Calculated properties

MgCs2I4 (space group I4/mmm) was studied in GGA-PBEsol, where its volume equals 45 Å³/atom.
Within r²SCAN, Hg5MgS3Se3 (space group P3m1) is found to have a lowest optical phonon at the zone centre (negative if imaginary) of 15.82 cm⁻¹.
L10 PtV (-2% uniaxial strain along [001]) was studied in HSE (remark: without LO-TO splitting), where its highest zone-center phonon equals 254 cm-1.
ordered PbS0.5Te0.5 (space group Pmn21) was studied in rVV10, where its lowest optical phonon at the zone centre (negative if imaginary) equals 23.38 cm⁻¹.